{"compound": "Ge3C (11-20)", "space_group": "#156", "system": "5.5 Å film", "method": "PET-MAD-S 1.6 (machine-learned potential)", "specific surface energy [J/m2]": 0.7}
{"compound": "rutile HfO2", "space_group": "P42/mnm", "system": "(001) surface, 4.8 Å film", "method": "DFT (PBE)", "remark": "doubtful: it includes the strain energy of another functional's geometry", "specific surface energy [J/m2]": 2.3}
{"compound": "HfTiGa2As2", "space_group": "C2", "system": "(100) surface, 4.4 Å film", "method": "DFT (PBEsol)", "specific surface energy [J/m2]": 1.0}
{"compound": "B3NP2 (100)", "space_group": "#44", "system": "7.5 Å film", "method": "r2SCAN meta-GGA", "specific surface energy [J/m2]": 1.2}
{"compound": "MgZnO2", "space_group": "C2/m", "system": "(010) surface, 7.5 Å film", "method": "RPBE+D3", "remark": "doubtful: it includes the strain energy of another functional's geometry", "specific surface energy [J/m2]": 2.1}
{"compound": "GaBP2 (11-20)", "space_group": "#160", "system": "7.0 Å film", "method": "optB88-vdW", "remark": "doubtful: it includes the strain energy of another functional's geometry", "specific surface energy [J/m2]": 0.8}
{"compound": "nickel disilicide (11-20)", "space_group": "#164", "system": "4.3 Å film", "method": "DFT (PBEsol)", "specific surface energy [J/m2]": 1.3}
{"compound": "rutile germanium dioxide (001)", "system": "7.2 Å film", "method": "DFT-LDA", "remark": "doubtful: it includes the strain energy of another functional's geometry", "specific surface energy [J/m2]": 2.7}
{"compound": "Ta6C5Si (100)", "space_group": "#12", "system": "14.6 Å film", "method": "DFT (PBE)", "specific surface energy [J/m2]": 3.2}
{"compound": "ZrV2N3", "space_group": "P-3m1", "system": "(10-10) surface, 10.5 Å film", "method": "DFT (PBEsol)", "specific surface energy [J/m2]": 2.2}
{"compound": "rock-salt LuSe", "space_group": "Fm-3m", "system": "(110) surface, 11.9 Å film", "method": "DFT (PBE)", "specific surface energy [J/m2]": 0.8}
{"compound": "AuAg (11-20)", "space_group": "#187", "system": "5.7 Å film", "method": "SevenNet-0 (machine-learned potential)", "specific surface energy [J/m2]": 0.9}
{"compound": "LiBaBi (10-10)", "space_group": "#189", "system": "7.3 Å film", "method": "DFT (PBE)", "specific surface energy [J/m2]": 0.5}
{"compound": "Fe2CoPd", "space_group": "P4/mmm", "system": "(110) surface, 3.8 Å film", "method": "revPBE", "remark": "doubtful: it includes the strain energy of another functional's geometry", "specific surface energy [J/m2]": 1.9}
{"compound": "iron(II) tantalate (100)", "space_group": "#136", "system": "4.8 Å film", "method": "r2SCAN meta-GGA", "remark": "doubtful: it includes the strain energy of another functional's geometry", "specific surface energy [J/m2]": 1.2}
{"compound": "α-tantalum (110)", "system": "9.3 Å film", "method": "PET-MAD-S 1.6 (machine-learned potential)", "specific surface energy [J/m2]": 2.5, "experiment": "Ta (Im-3m): mean surface energy 2.5 J/m² (at the melting point)"}
{"compound": "Li2BaSi (100)", "space_group": "#59", "system": "4.7 Å film", "method": "PW91", "remark": "doubtful: it includes the strain energy of another functional's geometry", "specific surface energy [J/m2]": 0.6}
{"compound": "WMo3", "space_group": "Cmmm", "system": "(010) surface, 4.5 Å film", "method": "PW91", "remark": "doubtful: it includes the strain energy of another functional's geometry", "specific surface energy [J/m2]": 2.8}
{"compound": "NiAsP (010)", "space_group": "#29", "system": "11.1 Å film", "method": "r2SCAN meta-GGA", "specific surface energy [J/m2]": 0.9}
{"compound": "Al4GeO8 (001)", "space_group": "#12", "system": "22.8 Å film", "method": "SevenNet-l3i5 (machine-learned potential)", "specific surface energy [J/m2]": 1.4}
{"compound": "Ga2AsCl (100)", "space_group": "#31", "system": "7.9 Å film", "method": "r²SCAN+D3(BJ)", "remark": "doubtful: it includes the strain energy of another functional's geometry", "specific surface energy [J/m2]": 0.3}
{"compound": "CuAl3 (010)", "space_group": "#12", "system": "7.0 Å film", "method": "PET-OMAD-S (machine-learned potential)", "specific surface energy [J/m2]": 1.1}
{"compound": "ordered Cd0.5Zn0.5Te (110)", "space_group": "#122", "system": "11.1 Å film", "method": "r2SCAN meta-GGA", "remark": "doubtful: it includes the strain energy of another functional's geometry", "specific surface energy [J/m2]": 0.3}
{"compound": "RhAl3 (111)", "space_group": "#221", "system": "17.7 Å film", "method": "rSCAN", "remark": "doubtful: it includes the strain energy of another functional's geometry", "specific surface energy [J/m2]": 0.6}